Calculations on non-crystalline Ta₁₆.₈Al₅.₅Nb₄.₉Hf₃.₄O₆₉.₄ with r2SCAN+rVV10 (remark: a learned potential made the glass) yield a harmonic c_V at 100 K of 0.139 J g⁻¹ K⁻¹, a harmonic c_V at 150 K of 0.208 J g⁻¹ K⁻¹, a harmonic c_V at 200 K of 0.263 J g⁻¹ K⁻¹, a harmonic c_V at 250 K of 0.305 J g⁻¹ K⁻¹, a harmonic c_V at 300 K of 0.337 J g⁻¹ K⁻¹ and a harmonic c_V at 400 K of 0.380 J g⁻¹ K⁻¹. Calculations on non-crystalline Hf₂₆.₂La₆.₅Si₁.₇O₆₅.₆ with r2SCAN+rVV10 (remark: a learned potential made the glass) yield a harmonic c_V at 100 K of 0.125 J g⁻¹ K⁻¹, a harmonic c_V at 150 K of 0.183 J g⁻¹ K⁻¹, a harmonic c_V at 200 K of 0.228 J g⁻¹ K⁻¹, a harmonic c_V at 250 K of 0.261 J g⁻¹ K⁻¹, a harmonic c_V at 300 K of 0.286 J g⁻¹ K⁻¹ and a harmonic c_V at 400 K of 0.317 J g⁻¹ K⁻¹. Calculations on amorphous Si82B18 oxide with r2SCAN+rVV10 (remark: a learned potential made the glass; the cells have voids) yield a harmonic c_V at 500 K of 1.00 J g⁻¹ K⁻¹ and a harmonic c_V at 600 K of 1.07 J g⁻¹ K⁻¹. With r2SCAN+rVV10, we obtain for amorphous Hf88Ti12 oxide (remark: a learned potential made the glass) a harmonic c_V at 500 K of 0.342 J g⁻¹ K⁻¹ and a harmonic c_V at 600 K of 0.354 J g⁻¹ K⁻¹. Calculations on non-crystalline SiC:H (9 at.% Si, 54 at.% C and 37 at.% H, 2.378 g/cm3) with r2SCAN+rVV10 (remark: a learned potential made the glass; the glass is under strong stress) yield a harmonic c_V at 100 K of 0.171 J g⁻¹ K⁻¹, a harmonic c_V at 150 K of 0.337 J g⁻¹ K⁻¹, a harmonic c_V at 200 K of 0.511 J g⁻¹ K⁻¹, a harmonic c_V at 250 K of 0.686 J g⁻¹ K⁻¹, a harmonic c_V at 300 K of 0.857 J g⁻¹ K⁻¹ and a harmonic c_V at 400 K of 1.17 J g⁻¹ K⁻¹. Calculations on non-crystalline Hf₂₆.₄Y₇.₅Zr₅.₅O₃₂.₂N₂₈.₅ with r2SCAN+rVV10 (remark: a learned potential made the glass) yield a harmonic c_V at 100 K of 0.122 J g⁻¹ K⁻¹, a harmonic c_V at 150 K of 0.179 J g⁻¹ K⁻¹, a harmonic c_V at 200 K of 0.224 J g⁻¹ K⁻¹, a harmonic c_V at 250 K of 0.257 J g⁻¹ K⁻¹, a harmonic c_V at 300 K of 0.282 J g⁻¹ K⁻¹ and a harmonic c_V at 400 K of 0.312 J g⁻¹ K⁻¹. Calculations on amorphous Hf48Si25Zr17Al10 oxide with r2SCAN+rVV10 (remark: a learned potential made the glass) yield a harmonic c_V at 100 K of 0.145 J g⁻¹ K⁻¹, a harmonic c_V at 150 K of 0.220 J g⁻¹ K⁻¹, a harmonic c_V at 200 K of 0.281 J g⁻¹ K⁻¹, a harmonic c_V at 250 K of 0.328 J g⁻¹ K⁻¹, a harmonic c_V at 300 K of 0.365 J g⁻¹ K⁻¹ and a harmonic c_V at 400 K of 0.414 J g⁻¹ K⁻¹. Calculations on non-crystalline Hf₁₇.₆Zr₁₃.₂La₃O₆₆.₂ with r2SCAN+rVV10 (remark: a learned potential made the glass) yield a harmonic c_V at 500 K of 0.385 J g⁻¹ K⁻¹ and a harmonic c_V at 600 K of 0.397 J g⁻¹ K⁻¹. With r2SCAN+rVV10, we obtain for non-crystalline Hf₃₀.₂Y₃.₇O₆₆ (remark: a learned potential made the glass) a harmonic c_V at 100 K of 0.119 J g⁻¹ K⁻¹, a harmonic c_V at 150 K of 0.176 J g⁻¹ K⁻¹, a harmonic c_V at 200 K of 0.222 J g⁻¹ K⁻¹, a harmonic c_V at 250 K of 0.256 J g⁻¹ K⁻¹, a harmonic c_V at 300 K of 0.280 J g⁻¹ K⁻¹ and a harmonic c_V at 400 K of 0.311 J g⁻¹ K⁻¹. Calculations on amorphous La47Al28Hf25 oxynitride with 44% N with r2SCAN+rVV10 (remark: a learned potential made the glass) yield a harmonic c_V at 100 K of 0.149 J g⁻¹ K⁻¹, a harmonic c_V at 150 K of 0.214 J g⁻¹ K⁻¹, a harmonic c_V at 200 K of 0.263 J g⁻¹ K⁻¹, a harmonic c_V at 250 K of 0.300 J g⁻¹ K⁻¹, a harmonic c_V at 300 K of 0.327 J g⁻¹ K⁻¹ and a harmonic c_V at 400 K of 0.361 J g⁻¹ K⁻¹. Calculations on non-crystalline GaInSe (atomic ratio Ga:In:Se = 13:8:79) with r2SCAN+rVV10 (remark: a learned potential made the glass) yield a harmonic c_V at 100 K of 0.221 J g⁻¹ K⁻¹, a harmonic c_V at 150 K of 0.261 J g⁻¹ K⁻¹, a harmonic c_V at 200 K of 0.280 J g⁻¹ K⁻¹, a harmonic c_V at 250 K of 0.289 J g⁻¹ K⁻¹, a harmonic c_V at 300 K of 0.295 J g⁻¹ K⁻¹ and a harmonic c_V at 400 K of 0.301 J g⁻¹ K⁻¹. With r2SCAN+rVV10, we obtain for non-crystalline BCN (atomic ratio B:C:N = 25:65:10, 2.802 g/cm3) (remark: a learned potential made the glass) a harmonic c_V at 500 K of 1.32 J g⁻¹ K⁻¹ and a harmonic c_V at 600 K of 1.49 J g⁻¹ K⁻¹. With r2SCAN+rVV10, we obtain for amorphous Zr48Al32Hf20 oxide (remark: a learned potential made the glass) a harmonic c_V at 500 K of 0.529 J g⁻¹ K⁻¹ and a harmonic c_V at 600 K of 0.550 J g⁻¹ K⁻¹. Calculations on amorphous Si10As5Te50S35 with r2SCAN+rVV10 (remark: a learned potential made the glass; the alloy has partly unmixed) yield a harmonic c_V at 100 K of 0.202 J g⁻¹ K⁻¹, a harmonic c_V at 150 K of 0.237 J g⁻¹ K⁻¹, a harmonic c_V at 200 K of 0.258 J g⁻¹ K⁻¹, a harmonic c_V at 250 K of 0.271 J g⁻¹ K⁻¹, a harmonic c_V at 300 K of 0.280 J g⁻¹ K⁻¹ and a harmonic c_V at 400 K of 0.290 J g⁻¹ K⁻¹. Calculations on amorphous Si64B36 oxide with r2SCAN+rVV10 (remark: a learned potential made the glass) yield a harmonic c_V at 500 K of 1.04 J g⁻¹ K⁻¹ and a harmonic c_V at 600 K of 1.12 J g⁻¹ K⁻¹. Calculations on non-crystalline Si₃₄.₈B₄.₁Ba₂.₅O₁₈.₇N₃₉.₈ with r2SCAN+rVV10 (remark: a learned potential made the glass) yield a harmonic c_V at 500 K of 0.866 J g⁻¹ K⁻¹ and a harmonic c_V at 600 K of 0.928 J g⁻¹ K⁻¹. Calculations on amorphous Ta62Si23B8Ni7 with DFT (r2SCAN) (remark: a learned potential made the glass) yield a harmonic c_V at 100 K of 0.114 J g⁻¹ K⁻¹, a harmonic c_V at 150 K of 0.145 J g⁻¹ K⁻¹, a harmonic c_V at 200 K of 0.163 J g⁻¹ K⁻¹, a harmonic c_V at 250 K of 0.174 J g⁻¹ K⁻¹, a harmonic c_V at 300 K of 0.181 J g⁻¹ K⁻¹ and a harmonic c_V at 400 K of 0.189 J g⁻¹ K⁻¹. Calculations on non-crystalline SiB₄C₁₅ (2.945 g/cm3) with r2SCAN+rVV10 (remark: a learned potential made the glass) yield a harmonic c_V at 100 K of 0.0938 J g⁻¹ K⁻¹, a harmonic c_V at 150 K of 0.236 J g⁻¹ K⁻¹, a harmonic c_V at 200 K of 0.409 J g⁻¹ K⁻¹, a harmonic c_V at 250 K of 0.590 J g⁻¹ K⁻¹, a harmonic c_V at 300 K of 0.763 J g⁻¹ K⁻¹ and a harmonic c_V at 400 K of 1.06 J g⁻¹ K⁻¹. With DFT (r2SCAN), we obtain for a-CoYB (atomic ratio Co:Y:B = 59:15:26) (remark: a learned potential made the glass) a harmonic c_V at 500 K of 0.458 J g⁻¹ K⁻¹ and a harmonic c_V at 600 K of 0.467 J g⁻¹ K⁻¹. Calculations on amorphous Ge29Si13Te42Se16 with r2SCAN+rVV10 (remark: a learned potential made the glass) yield a harmonic c_V at 500 K of 0.268 J g⁻¹ K⁻¹ and a harmonic c_V at 600 K of 0.270 J g⁻¹ K⁻¹. With r2SCAN+rVV10, we obtain for amorphous Hf46La39Ta15 oxide (remark: a learned potential made the glass) a harmonic c_V at 100 K of 0.135 J g⁻¹ K⁻¹, a harmonic c_V at 150 K of 0.194 J g⁻¹ K⁻¹, a harmonic c_V at 200 K of 0.237 J g⁻¹ K⁻¹, a harmonic c_V at 250 K of 0.269 J g⁻¹ K⁻¹, a harmonic c_V at 300 K of 0.292 J g⁻¹ K⁻¹ and a harmonic c_V at 400 K of 0.321 J g⁻¹ K⁻¹. Calculations on glassy ZnO-SiO$_2$-WO$_3$ (30 mol% SiO$_2$ and 12 mol% WO$_3$, balance ZnO) with r2SCAN+rVV10 (remark: a learned potential made the glass) yield a harmonic c_V at 500 K of 0.583 J g⁻¹ K⁻¹ and a harmonic c_V at 600 K of 0.608 J g⁻¹ K⁻¹. With r2SCAN+rVV10, we obtain for non-crystalline Zr₂₂.₃Ge₁.₇Te₉.₃O₆₆.₇ (remark: a learned potential made the glass) a harmonic c_V at 100 K of 0.181 J g⁻¹ K⁻¹, a harmonic c_V at 150 K of 0.272 J g⁻¹ K⁻¹, a harmonic c_V at 200 K of 0.342 J g⁻¹ K⁻¹, a harmonic c_V at 250 K of 0.394 J g⁻¹ K⁻¹, a harmonic c_V at 300 K of 0.431 J g⁻¹ K⁻¹ and a harmonic c_V at 400 K of 0.479 J g⁻¹ K⁻¹. With r2SCAN+rVV10, we obtain for non-crystalline Hf₁₆.₅Al₉.₃La₅.₄Zr₄.₇O₆₄.₂ (remark: a learned potential made the glass) a harmonic c_V at 100 K of 0.139 J g⁻¹ K⁻¹, a harmonic c_V at 150 K of 0.211 J g⁻¹ K⁻¹, a harmonic c_V at 200 K of 0.269 J g⁻¹ K⁻¹, a harmonic c_V at 250 K of 0.312 J g⁻¹ K⁻¹, a harmonic c_V at 300 K of 0.345 J g⁻¹ K⁻¹ and a harmonic c_V at 400 K of 0.386 J g⁻¹ K⁻¹. Calculations on a-Al₅Cu₂Fe with DFT (r2SCAN) (remark: a learned potential made the glass; some cells are partly ordered) yield a harmonic c_V at 500 K of 0.603 J g⁻¹ K⁻¹ and a harmonic c_V at 600 K of 0.610 J g⁻¹ K⁻¹. With r2SCAN+rVV10, we obtain for non-crystalline InGeSe (atomic ratio In:Ge:Se = 5:36:59) (remark: a learned potential made the glass) a harmonic c_V at 500 K of 0.312 J g⁻¹ K⁻¹ and a harmonic c_V at 600 K of 0.314 J g⁻¹ K⁻¹. Calculations on amorphous Si64C36 at 2.368 g/cm³ with r2SCAN+rVV10 (remark: a learned potential made the glass) yield a harmonic c_V at 100 K of 0.212 J g⁻¹ K⁻¹, a harmonic c_V at 150 K of 0.384 J g⁻¹ K⁻¹, a harmonic c_V at 200 K of 0.533 J g⁻¹ K⁻¹, a harmonic c_V at 250 K of 0.652 J g⁻¹ K⁻¹, a harmonic c_V at 300 K of 0.744 J g⁻¹ K⁻¹ and a harmonic c_V at 400 K of 0.869 J g⁻¹ K⁻¹. Calculations on non-crystalline GeSiTeSe (atomic ratio Ge:Si:Te:Se = 31:22:30:17) with r2SCAN+rVV10 (remark: a learned potential made the glass) yield a harmonic c_V at 100 K of 0.198 J g⁻¹ K⁻¹, a harmonic c_V at 150 K of 0.240 J g⁻¹ K⁻¹, a harmonic c_V at 200 K of 0.264 J g⁻¹ K⁻¹, a harmonic c_V at 250 K of 0.278 J g⁻¹ K⁻¹, a harmonic c_V at 300 K of 0.287 J g⁻¹ K⁻¹ and a harmonic c_V at 400 K of 0.296 J g⁻¹ K⁻¹. Calculations on non-crystalline Ta₂₀.₉Si₇Al₂.₄O₆₉.₇ with r2SCAN+rVV10 (remark: a learned potential made the glass) yield a harmonic c_V at 500 K of 0.413 J g⁻¹ K⁻¹ and a harmonic c_V at 600 K of 0.431 J g⁻¹ K⁻¹. Calculations on non-crystalline SiC₄.₅₂₉N₀.₃₅₃ (2.705 g/cm3) with r2SCAN+rVV10 (remark: a learned potential made the glass; the alloy has partly unmixed) yield a harmonic c_V at 100 K of 0.141 J g⁻¹ K⁻¹, a harmonic c_V at 150 K of 0.292 J g⁻¹ K⁻¹, a harmonic c_V at 200 K of 0.449 J g⁻¹ K⁻¹, a harmonic c_V at 250 K of 0.598 J g⁻¹ K⁻¹, a harmonic c_V at 300 K of 0.735 J g⁻¹ K⁻¹ and a harmonic c_V at 400 K of 0.960 J g⁻¹ K⁻¹. With r2SCAN+rVV10, we obtain for non-crystalline In₁₆.₁Ga₁₄Zn₁₂.₃O₅₇.₅ (remark: a learned potential made the glass) a harmonic c_V at 500 K of 0.496 J g⁻¹ K⁻¹ and a harmonic c_V at 600 K of 0.510 J g⁻¹ K⁻¹. With DFT (r2SCAN), we obtain for a-FeNbB (atomic ratio Fe:Nb:B = 80:8:12) (remark: a learned potential made the glass) a harmonic c_V at 100 K of 0.228 J g⁻¹ K⁻¹, a harmonic c_V at 150 K of 0.315 J g⁻¹ K⁻¹, a harmonic c_V at 200 K of 0.365 J g⁻¹ K⁻¹, a harmonic c_V at 250 K of 0.395 J g⁻¹ K⁻¹, a harmonic c_V at 300 K of 0.413 J g⁻¹ K⁻¹ and a harmonic c_V at 400 K of 0.435 J g⁻¹ K⁻¹.